Calculated properties

rhombohedral ordered CuS0.5Te0.5 (R3m, #160)
functional: r²SCAN
atomic volume: 20.6 Å3/atom

tetragonal TiSiC2 (P-4m2, #115)
functional: HSE06
atomic volume: 11.7 Å3/atom

Ce2N2Cl5 (Cmmm), at 2 GPa
functional: r²SCAN
atomic volume: 25.2 Å3/atom

TiPdAu6 (C2/m), -1% uniaxial strain along [100]
functional: PBEsol
atomic volume: 16.4 Å3/atom

PtAl5 (P-3m1)
functional: MACE-MPA-0 (machine-learned potential)
atomic volume: 16.2 Å3/atom

monoclinic Nb3VAs4Te4 (C2, #5), at 6 gigapascals
functional: PBEsol
atomic volume: 19.0 Å3/atom

tetragonal CuAgB2Se4 (I-4, #82), ε_biax = +1% in the (001) plane
functional: PET-MAD-S 1.6 (machine-learned potential)
atomic volume: 18.2 Å3/atom

monoclinic Cu2ZnSi2 (copper zinc silicide) (C2/m, #12)
functional: r²SCAN
atomic volume: 14.6 Å3/atom